Computed values

| crystal | system | method | remark | zero-point correction to the forward barrier (with hydrogen) [eV] | zero-point correction to the forward barrier (with deuterium) [eV] | zero-point correction to the reverse barrier (with hydrogen) [eV] | zero-point correction to the reverse barrier (with deuterium) [eV] | zero-point correction to the reaction energy (with hydrogen) [eV] | zero-point correction to the reaction energy (with deuterium) [eV] |
|---|---|---|---|---|---|---|---|---|---|
| normal Si-O bond near the amorphous SiO2/amorphous InGaZnO4 interface (model 2) | 2.1 Å into the amorphous SiO2 from interface 1, total charge 0, reaction: Si-O + HCl → Si-Cl + H-O | r²SCAN | one path at one site in one model; may include a change elsewhere in the stack; only H's modes are counted, with one too many at the saddle; not checked against measurements | 0.058 | 0.041 | -0.023 | -0.016 | 0.081 | 0.057 |
| Ga DB (As_2O back-bonded) near Al2O3/In0.5Ga0.5As(001) with cation termination | 0.5 Å into the In0.5Ga0.5As from interface 2, the lower cation-terminated (001) face of In0.5Ga0.5As against Al2O3, total charge 0, reaction: Ga• + HCl → Ga-Cl + H | r²SCAN | one path at one site in one model; the dangling bond's spin starts on another atom; the released atom ends up bonded, not free; the products have a lower arrangement; only H's modes are counted; not checked against measurements | -0.097 | -0.068 | -0.121 | -0.085 | 0.024 | 0.017 |
| a C dangling bond (backed by three C, a C on a Si site of the top layer) near the interface of SiO2 on the polar faces of 4H-SiC (model 4) | 0.9 Å into the 4H-SiC from interface 1, the Si face, (0001), of 4H-SiC against SiO2, total charge 0, reaction: C• + HF → C-F + H | r²SCAN | one path at one site in one model; only H's modes are counted; not checked against measurements | -0.237 | -0.167 | -0.004 | -0.003 | -0.233 | -0.165 |
| unsaturated bond on a Si atom bonded to three other Si atoms, close to the interface of SiO2 on Si(001), model 3 | 0.8 Å into the Si from interface 2, total charge -1, reaction: Si-H + H in a bond of the channel → bare Si + H2 | r²SCAN | one path at one site in one model; the bonds that change differ from those named; the reactants have a lower arrangement; the products have a lower arrangement; only H's modes are counted; the same calculation in HSE06 missed its lab check | -0.131 | -0.093 | -0.096 | -0.068 | -0.035 | -0.025 |
| SiO2 layer on Si0.5Ge0.5(001) strained to match silicon in-plane | Si dangling bond (backed by two Si and one Ge, a model of the Pb1 centre) near the interface, 1.0 Å into the Si0.5Ge0.5 from interface 1, total charge 0, reaction: Si-H → bare Si + H in a nearby bond | r²SCAN | one path at one site in one model; only H's modes are counted; the same calculation in HSE06 missed its lab check | -0.064 | -0.045 | -0.063 | -0.044 | -0.001 | -0.001 |
| a Si dangling bond (backed by two N and one O) near the interface of Si2N2O on Si(001) | 3.4 Å into the amorphous Si2N2O from interface 2, total charge 0, reaction: Si-H + H′2 → Si-H′ + HH′ | r²SCAN | one path at one site in one model; only H's modes are counted; not checked against measurements | 0.033 | 0.023 | 0.034 | 0.024 | -0.002 | -0.001 |
| host Zn-O bond close to the interface of an amorphous Al2O3 film on amorphous InGa3Zn2O8 | 1.6 Å into the amorphous InGa3Zn2O8 from interface 1, total charge 0, reaction: Zn-O + H2O → Zn-OH + H-O | r²SCAN | one path at one site in one model; the bonds that change differ from those named; only H's modes are counted; not checked against measurements | -0.109 | -0.077 | -0.137 | -0.097 | 0.028 | 0.020 |
| Si_2O≡Si dangling bond near the Si(001)/Al2O3 interface | 0.6 Å into the Si from interface 1, the upper (001) face of Si against Al2O3, total charge 0, reaction: Si• + NH3 → Si-NH2 + H | r²SCAN | one path at one site in one model; the bonds that change differ from those named; the released atom ends up bonded, not free; only H's modes are counted; not checked against measurements | -0.231 | -0.164 | -0.070 | -0.050 | -0.161 | -0.114 |